Computed values

Q: What does HISS give for a missing Zn atom neighboring N incorporated on the O sublattice in wurtzite zinc oxide (net spin 0 μB at charge +3 and 1 μB at charge +2, in a metastable form at charge +2) (remark: it has rearranged away from the named sites; the same atoms are lower as another defect; one charge is never the lowest (negative U))?
A: The mass-weighted displacement ΔQ between the charge states (+3/+2) is 3.92 amu^½ Å and the largest displacement of an atom between the charge states (+3/+2) is 0.27 Å.